[r2SCAN+rVV10//rev-vdW-DF2] CH2CH2OH adsorbed on the (110) face of molybdenum already covered with 2.3 cyclopentadienyl ligands per square nanometer, lateral cell area: 1.75 nm² (remark: the same calculation in rev-vdW-DF2 missed its lab check on clean surfaces; the clean surface was searched harder than the layer; the clean surface's cell may differ in width): adsorption energy difference from the bare surface (positive if weaker) = 0.37 eV
[rev-vdW-DF2] Ru(Me-amd)2(CO)2 adsorbed on Ru(0001) precovered with 5.0 CH3 per nm², 1.59 nm² cell, Me-amd: N,N'-dimethylacetamidinate (remark: this method missed its lab check on clean surfaces; it binds differently on the clean surface): adsorption energy difference from the bare surface (positive if weaker) = 2.57 eV
[r2SCAN+rVV10//rev-vdW-DF2] RhCl(PF3)2 adsorbed on Rh(111) precovered with 10.2 O per nm², 1.57 nm² cell (remark: the same calculation in rev-vdW-DF2 missed its lab check on clean surfaces; it may split as it lands; the slab's lower magnetic state isn't used): adsorption energy difference from the bare surface (positive if weaker) = 0.95 eV